DFT results

compound	case	method	remark	result
restructured model of amorphous Si3N4 containing NH2 and NH	recoil ejection of N from the surface, N atom 2.80 Å below the topmost atom, with 3 N-Si bonds to the surface, recoil along the outward surface normal, 1.16 nm² cell, 0 K	PBEsol on r2SCAN geometries	not checked against measurements; a learned potential made the glass	energy to remove a neutral N atom to infinity without relaxation 10.11 eV
rearranged form of amorphous HfO2 with F, then modified (added HF: 3.3 per nm²)	recoil ejection of OH from the surface, kick along the outward normal to the group OH as a whole, which has 3 O-Hf bonds to the surface and whose O lies 3.07 Å below the highest atom, 1.19 nm² cell at 0 K	r2SCAN+rVV10 on r2SCAN geometries	not checked against measurements; a learned potential made the glass	energy required to fully detach neutral OH without re-optimisation of either fragment 6.83 eV
Ge(100)-(2×1) where each dimer bears one OH on one atom and one H on the other, the OH all on the same side of the row	recoil ejection of H from the surface, H knocked outward at 0° to the surface normal, no atom higher, 1 H-O bond to the substrate, 1.28 nm² supercell at 0 K	HSE06 on r2SCAN geometries	the same calculation in r2SCAN missed its lab check on differences between elements' cohesive energies	energy to remove a neutral H atom to infinity without relaxation 4.91 eV
unsupported monolayer h-BN	recoil ejection of B from the surface, kick 50° from the outward normal at a random open azimuth to the outermost B, which has 3 B-N bonds to the surface, 4.06 nm² cell at 0 K	r2SCAN	not checked against measurements	energy to remove a neutral B atom to infinity without relaxation 16.90 eV